DFT results

a-Ga2O3, O atom (bonded to 3 Ga at 1.80 to 2.03 Å), defect-free, melt-quenched sample 1 / r2SCAN with semicore states (remark: such values missed their lab check; a learned potential made the glass; the sign means little, as η is near 1) / ¹⁷O C_Q -3.09 MHz
melt-quenched amorphous InGaZnO4 (quench rate 270 K/ps), O atom (bonded to 1 In, 1 Ga and 2 Zn at 1.95 to 2.23 Å), defect-free, melt-quenched sample 4 / r2SCAN with semicore states (remark: such values missed their lab check; a learned potential made the glass) / ¹⁷O C_Q 2.58 MHz
amorphous In-Ga oxide (In:Ga = 1:5), O atom (bonded to 1 In and 2 Ga; to 2 In and 2 Ga without the defect; 2.45 Å from the defect) at an O vacancy (charge +2; the missing O was bonded to 1 In and 3 Ga; nearest metals In at 2.0 Å, Ga at 2.2 Å, Ga at 2.4 Å, Ga at 2.8 Å and Ga at 3.3 Å) / HSE06 on r2SCAN geometries (remark: such values missed their lab check; a learned potential made the glass; includes a lasting rearrangement of the glass) / ¹⁷O C_Q 4.45 MHz
amorphous In-Ga-Zn-O (In:Ga:Zn = 4:1:1), O atom (bonded to 2 In and 2 Ga; 3.96 Å from the defect) at an O vacancy holding one H (charge +1; as H on metal; the missing O was bonded to 3 In and 1 Ga; nearest metals In at 2.1 Å, Ga at 2.2 Å, In at 2.3 Å, In at 2.7 Å and Zn at 3.0 Å) / HSE06 on r2SCAN geometries (remark: such values missed their lab check; a learned potential made the glass) / ¹⁷O C_Q 4.20 MHz
amorphous In-Zn oxide (In:Zn = 1:1), O atom (bonded to 2 In and 2 Zn; 3.75 Å from the defect) at an O vacancy holding two H (charge +2; as one H on metal and a hydroxyl; the missing O was bonded to 4 In; nearest metals In at 1.9 Å, In at 2.2 Å, In at 2.3 Å, In at 2.3 Å and Zn at 3.5 Å) / DFT-r2SCAN (remark: such values missed their lab check; a learned potential made the glass) / ¹⁷O C_Q 3.54 MHz / quadrupolar asymmetry parameter ηQ 0.59
amorphous In-Ga-Zn-O (In:Ga:Zn = 4:2:3), O atom (bonded to 1 Ga and 2 Zn; 2.65 Å from the defect) at interstitial H (charge +1; as a hydroxyl; nearest metals Zn at 2.4 Å, Zn at 2.5 Å, Ga at 2.6 Å, In at 2.7 Å and In at 2.8 Å) / DFT-r2SCAN (remark: such values missed their lab check; a learned potential made the glass) / ¹⁷O C_Q 4.33 MHz / quadrupolar asymmetry parameter ηQ 0.86
amorphous In-Ga-Zn-O (In:Ga:Zn = 5:1:6), O atom (bonded to 2 In and 2 Zn; 3.71 Å from the defect) at interstitial H (charge +1; as a hydroxyl; nearest metals Zn at 2.3 Å, In at 2.4 Å, In at 2.5 Å, Zn at 2.6 Å and In at 3.0 Å) / LAK on r2SCAN geometries (remark: such values missed their lab check; a learned potential made the glass) / ¹⁷O C_Q 1.42 MHz
amorphous In-Ga-Zn-O (In:Ga:Zn = 2:1:2), O atom (bonded to 1 Ga and 3 Zn at 1.81 to 2.07 Å), defect-free, melt-quenched sample 1 / HSE06 on r2SCAN geometries (remark: such values missed their lab check; a learned potential made the glass) / ¹⁷O C_Q 2.69 MHz
amorphous In-Zn-O with In:Zn = 5:1, O atom (bonded to 3 In and 1 Zn; 2.82 Å from the defect) at an O vacancy holding one H (charge +1; as H on metal; the missing O was bonded to 4 In; nearest metals In at 2.2 Å, In at 2.3 Å, In at 2.5 Å, In at 2.7 Å and Zn at 2.9 Å) / LAK on r2SCAN geometries (remark: such values missed their lab check; a learned potential made the glass; the sign means little, as η is near 1) / ¹⁷O C_Q -1.80 MHz
amorphous In-Ga-Zn-O (In:Ga:Zn = 1:3:6), O atom (bonded to 1 Ga and 3 Zn at 1.89 to 2.05 Å), defect-free, melt-quenched sample 2 / LAK on r2SCAN geometries (remark: such values missed their lab check; a learned potential made the glass) / ¹⁷O C_Q -1.78 MHz
amorphous In-Ga-Zn-O (In:Ga:Zn = 5:1:3), O atom (bonded to 2 In and 2 Zn; 2.76 Å from the defect) at an O vacancy holding one H (charge +1; as H on metal; the missing O was bonded to 1 Ga and 2 Zn; nearest metals Ga at 1.8 Å, Zn at 2.0 Å, Zn at 2.3 Å, Zn at 2.9 Å and Zn at 3.2 Å) / LAK on r2SCAN geometries (remark: such values missed their lab check; a learned potential made the glass; the sign means little, as η is near 1) / ¹⁷O C_Q -1.38 MHz
amorphous In-Zn oxide (In:Zn = 1:2), O atom (bonded to 1 In and 2 Zn; to 1 In and 3 Zn without the defect; 3.76 Å from the defect) at interstitial H (charge -1; as H on metal; nearest metals Zn at 1.6 Å, Zn at 1.8 Å, Zn at 2.3 Å, Zn at 3.1 Å and In at 3.3 Å) / LAK on r2SCAN geometries (remark: such values missed their lab check; a learned potential made the glass; usually not the lowest form at this charge; includes a lasting rearrangement of the glass) / ¹⁷O C_Q 5.15 MHz
amorphous Ga-Zn oxide (Ga:Zn = 2:1), O atom (bonded to 2 Ga and 2 Zn; 2.98 Å from the defect) at interstitial H (charge -1; as H on metal; nearest metals Ga at 1.6 Å, Ga at 2.1 Å, Ga at 2.9 Å, Zn at 3.1 Å and Zn at 3.2 Å) / HSE06 on r2SCAN geometries (remark: such values missed their lab check; a learned potential made the glass; usually not the lowest form at this charge; includes a lasting rearrangement of the glass; the sign means little, as η is near 1) / ¹⁷O C_Q 4.32 MHz
amorphous In-Ga-Zn-O (In:Ga:Zn = 1:4:1), O atom (bonded to 2 Ga and 1 Zn; 3.02 Å from the defect) at an O vacancy (charge 0; the missing O was bonded to 3 Ga; nearest metals Ga at 1.6 Å, Ga at 1.7 Å, Ga at 2.4 Å, Ga at 2.8 Å and Ga at 3.2 Å) / LAK on r2SCAN geometries (remark: such values missed their lab check; a learned potential made the glass) / ¹⁷O C_Q 5.04 MHz
amorphous In-Ga-O with In:Ga = 1:2, O atom (bonded to 2 In and 1 Ga; 2.69 Å from the defect) at an O vacancy holding one H (charge +1; as H on metal; the missing O was bonded to 2 In and 1 Ga; nearest metals Ga at 1.9 Å, In at 2.2 Å, In at 2.4 Å, Ga at 3.0 Å and Ga at 3.4 Å) / LAK on r2SCAN geometries (remark: such values missed their lab check; a learned potential made the glass) / ¹⁷O C_Q 5.92 MHz
amorphous In-Ga-Zn-O (In:Ga:Zn = 10:1:1), O atom (bonded to 4 In; 2.82 Å from the defect) at interstitial H (charge -1; as H on metal; nearest metals In at 1.9 Å, In at 2.3 Å, In at 2.9 Å, Ga at 3.1 Å and Ga at 3.4 Å) / DFT-r2SCAN (remark: such values missed their lab check; a learned potential made the glass; usually not the lowest form at this charge) / ¹⁷O C_Q 2.25 MHz / quadrupolar asymmetry parameter ηQ 0.85
amorphous In-Ga-O with In:Ga = 1:1, O atom (bonded to 1 In and 2 Ga; 2.82 Å from the defect) at an O vacancy (charge +2; the missing O was bonded to 2 In and 1 Ga; nearest metals Ga at 2.5 Å, In at 2.5 Å, In at 2.6 Å, Ga at 2.7 Å and In at 3.4 Å) / HSE06 on r2SCAN geometries (remark: such values missed their lab check; a learned potential made the glass) / ¹⁷O C_Q 6.11 MHz
amorphous In-Zn-O with In:Zn = 1:3, O atom (bonded to 2 In and 2 Zn at 1.90 to 2.18 Å), defect-free, melt-quenched sample 3 / r2SCAN with semicore states (remark: such values missed their lab check; a learned potential made the glass; the sign means little, as η is near 1) / ¹⁷O C_Q 1.97 MHz
amorphous In-Zn-O with In:Zn = 2:1, O atom (bonded to 1 In and 3 Zn; 2.82 Å from the defect) at an O vacancy holding one H (charge +1; as H on metal; the missing O was bonded to 2 In and 2 Zn; nearest metals In at 2.1 Å, Zn at 2.2 Å, Zn at 2.6 Å, In at 2.6 Å and Zn at 3.3 Å) / HSE06 on r2SCAN geometries (remark: such values missed their lab check; a learned potential made the glass) / ¹⁷O C_Q -2.62 MHz
amorphous In-Ga-Zn oxide (In:Ga:Zn = 1:1:4), O atom (bonded to 1 In, 1 Ga and 1 Zn; 2.79 Å from the defect) at an O vacancy holding one H (charge +1; as H on metal; the missing O was bonded to 1 Ga and 2 Zn; nearest metals Zn at 1.9 Å, Ga at 1.9 Å, Zn at 2.3 Å, Zn at 3.5 Å and In at 3.6 Å) / LAK on r2SCAN geometries (remark: such values missed their lab check; a learned potential made the glass) / ¹⁷O C_Q 4.83 MHz
amorphous Ga-Zn-O with Ga:Zn = 1:2, O atom (bonded to 1 Ga and 3 Zn; 3.60 Å from the defect) at an O vacancy holding one H (charge +1; as H on metal; the missing O was bonded to 4 Zn; nearest metals Zn at 1.8 Å, Zn at 2.0 Å, Zn at 2.5 Å, Zn at 3.0 Å and Ga at 3.0 Å) / LAK on r2SCAN geometries (remark: such values missed their lab check; a learned potential made the glass) / ¹⁷O C_Q -1.93 MHz
amorphous In-Ga-Zn oxide (In:Ga:Zn = 1:3:2), O atom (bonded to 3 Ga; to 3 Ga and 1 Zn without the defect; 3.66 Å from the defect) at an O vacancy (charge +2; the missing O was bonded to 3 Ga; nearest metals Ga at 1.7 Å, Ga at 1.9 Å, Zn at 3.1 Å, Zn at 3.3 Å and Ga at 3.4 Å) / DFT-r2SCAN (remark: such values missed their lab check; a learned potential made the glass; includes a lasting rearrangement of the glass) / ¹⁷O C_Q 3.80 MHz / quadrupolar asymmetry parameter ηQ 0.82
amorphous In-Ga-Zn-O (In:Ga:Zn = 2:2:1), O atom (bonded to 2 In and 1 Ga at 1.84 to 2.23 Å), defect-free, melt-quenched sample 8 / r2SCAN with semicore states (remark: such values missed their lab check; a learned potential made the glass) / ¹⁷O C_Q 3.10 MHz
amorphous In-Ga-Zn-O (In:Ga:Zn = 2:1:1), O atom (bonded to 2 In and 1 Zn at 1.88 to 2.09 Å), defect-free, melt-quenched sample 7 / LAK on r2SCAN geometries (remark: such values missed their lab check; a learned potential made the glass) / ¹⁷O C_Q 3.22 MHz
amorphous In-Ga-Zn-O (In:Ga:Zn = 3:1:2), O atom (bonded to 2 In and 1 Ga at 1.82 to 2.13 Å), defect-free, melt-quenched sample 3 / DFT-r2SCAN (remark: such values missed their lab check; a learned potential made the glass) / ¹⁷O C_Q 4.68 MHz / quadrupolar asymmetry parameter ηQ 0.48
a-In2O3, O atom (bonded to 3 In; 2.87 Å from the defect) at interstitial H (charge +1; as a hydroxyl; nearest metals In at 2.6 Å, In at 2.7 Å, In at 2.8 Å, In at 2.9 Å and In at 3.1 Å) / LAK on r2SCAN geometries (remark: such values missed their lab check; a learned potential made the glass) / ¹⁷O C_Q 4.46 MHz
amorphous In-Ga-O with In:Ga = 3:1, O atom (bonded to 3 In and 1 Ga; 3.62 Å from the defect) at interstitial H (charge -1; as H on metal; nearest metals In at 1.9 Å, In at 2.0 Å, In at 3.2 Å, In at 3.4 Å and In at 3.5 Å) / HSE06 on r2SCAN geometries (remark: such values missed their lab check; a learned potential made the glass; usually not the lowest form at this charge) / ¹⁷O C_Q -2.52 MHz
amorphous In-Ga-Zn oxide (In:Ga:Zn = 3:2:1), O atom (bonded to 2 Ga and 1 Zn; 3.35 Å from the defect) at an O vacancy holding two H (charge +2; as one H on metal and a hydroxyl; the missing O was bonded to 2 In, 1 Ga and 1 Zn; nearest metals Ga at 1.9 Å, Zn at 2.4 Å, In at 2.7 Å, In at 3.0 Å and In at 3.7 Å) / DFT-r2SCAN (remark: such values missed their lab check; a learned potential made the glass) / ¹⁷O C_Q 3.10 MHz / quadrupolar asymmetry parameter ηQ 0.31
amorphous In-Ga-O with In:Ga = 2:1, O atom (bonded to 3 In and 1 Ga; 3.61 Å from the defect) at an O vacancy (charge +2; the missing O was bonded to 2 In and 1 Ga; nearest metals Ga at 1.8 Å, In at 2.5 Å, In at 2.6 Å, In at 2.9 Å and In at 3.4 Å) / DFT-r2SCAN (remark: such values missed their lab check; a learned potential made the glass; includes a lasting rearrangement of the glass) / ¹⁷O C_Q -2.77 MHz / quadrupolar asymmetry parameter ηQ 0.12
amorphous In-Ga-Zn-O (In:Ga:Zn = 1:2:1), O atom (bonded to 1 In and 2 Ga at 1.88 to 2.11 Å), defect-free, melt-quenched sample 2 / LAK on r2SCAN geometries (remark: such values missed their lab check; a learned potential made the glass) / ¹⁷O C_Q 3.96 MHz